Task: estimate the r2SCAN result for the Σ11 (113)[1-10] symmetric tilt grain boundary in fluorite NiSi2 (pulled along its normal at 0 K with the lateral lattice held, 42-site bicrystal 3.8 Å across at its narrowest with boundaries 12 Å apart, 450 eV cutoff, strain counted from the clean bicrystal's length).
Answer: bond length of the Si–Si neighbors most stretched under load at peak stress 3.26 Å, largest empty-sphere radius at the maximum stress, measured to nuclear centres 2.3 Å and largest shear offset between neighbouring atoms at the highest stress 0.2 Å

Q: What does vdW-DF2 give for Si(OEt)4 adsorbed on θ-TaN(0001), with a full layer of NH in the places of the next N (coverage 1.12 per nm², intact) (remark: not checked against measurements; an idealized termination)?
A: The E_slab+ads − E_slab − E_ads,free is -0.87 eV.

Task: estimate the RPBE//r²SCAN+rVV10 result for the etch step (*N)2SiF2 + HF(g) + H2O(g) → (*N)SiF3 + *NH + H2O(g) (HF breaking the Si-N back bond, with H2O as the proton's relay; once the site has reacted with 1 HF; the site also has a dative bond to *NH2) on β-phase Si3N4(0001) with mixed surface termination, 6.0 NH2 plus 6.0 NH per nm² (1.50 nm² cell) (remark: not checked against measurements; a proton is already shared or passed in the adsorbed state).
Answer: pre-reaction coadsorption energy of both molecules, negative when bound -0.55 eV

Q: What does harmonic transition-state theory on r²SCAN+rVV10//rev-vdW-DF2 give for the elementary step CH3OH* ⟶ CH3O* + H* on a Ru(10-15) surface precovered with 4-isopropyltoluene at 0.6 nm⁻² (1.69 nm² cell, cymene: p-cymene) (remark: the same calculation in rev-vdW-DF2 missed its lab check on clean surfaces' barriers; the search may have missed a lower arrangement of the layer; any barrier to entering the layer is left out)?
A: The log10(sr) at 300 °C, with sr the reactive sticking coefficient without blocking by the layer is 0.0.